Computed values

Formula  Space group  Theory  Result
Sc₂FeInC  P4/mmm  r²SCAN  elastic constant C11 228 GPa; elastic constant C12 21.4 GPa; elastic constant C13 66.2 GPa; elastic constant C33 244 GPa; elastic constant C44 78.0 GPa; elastic constant C66 38.5 GPa
Sr₃AlN₃  P6₃/m  r²SCAN  EFG tensor eigenvalue V_zz for Sr 12.0 ×10²¹ V/m²; EFG asymmetry parameter η at the Sr site 0.08; modulus of the strontium nuclear quadrupole coupling e²Qq/h 88.9 MHz; highest Sr NQR frequency 14.8 MHz; EFG tensor eigenvalue V_zz for Al 6.95 ×10²¹ V/m²; EFG asymmetry parameter η at the Al site 0.00